{"formula": "mercury tantalum niobium oxide (Hg2TaNbO6)", "sg": "No. 1", "xc": "HSE06", "formation enthalpy [eV/atom]": -2.1}
{"formula": "Ni4TaNb4Sb3O24", "sg": "No. 2", "xc": "r²SCAN+U", "compression modulus [GPa]": 194}
{"formula": "Sc3BN", "sg": "R-3m", "xc": "GGA-PBEsol", "ωln [meV]": 36.3, "λ⟨ω²⟩ [meV²]": 573}
{"formula": "titanium vanadium iron silicide (TiVFe4Si2)", "sg": "No. 123", "xc": "r²SCAN", "calculated band gap [eV]": 0.0}
{"formula": "Na2Cu4TiWTe8", "sg": "No. 119", "xc": "r²SCAN", "volume [Å3/atom]": 33}
{"formula": "VO(PO4)", "sg": "C2", "case": "temperature: 300", "xc": "r²SCAN+U", "lattice thermal conductivity along the c axis at 300 K (BTE, r2SCAN+U) [W/m·K]": 9.17}
{"formula": "Sc5GeTe5", "sg": "No. 12", "xc": "r²SCAN+rVV10", "shear modulus μ [GPa]": 40, "tensile modulus [GPa]": 99}
{"formula": "rock-salt TiC", "xc": "r²SCAN", "magnetic moment [Bohr magnetons per atom]": 0.0}
{"formula": "BaAu2 intermetallic", "sg": "No. 191", "case": "spin-orbit: if heavy", "xc": "the Boltzmann equation for a metal (r²SCAN, scaled by Ziman's formula, with PBEsol's spin-orbit correction)", "Ziman resistivity ρe-ph at T = 77 K (r²SCAN plus SOC correction, if any) [μΩ·cm]": 4.66}
{"formula": "ScMnPd2 intermetallic", "sg": "No. 123", "case": "(110) surface plane", "xc": "r²SCAN", "work function Φ [eV]": 4.0}
{"formula": "ZrO(SeO3)", "sg": "No. 62", "xc": "r²SCAN", "crystallographic density Dx [g/cm^3]": 4.30, "energy above the convex hull of competing phases [meV per atom]": 14, "E_coh per atom [eV/atom]": 5.52}
{"formula": "AgAuAs2Te2", "sg": "No. 9", "case": "temperature: 300", "xc": "r²SCAN+rVV10", "c-axis lattice thermal conductivity at 300 K from the Boltzmann transport equation with r2SCAN [W/m·K]": 1.97}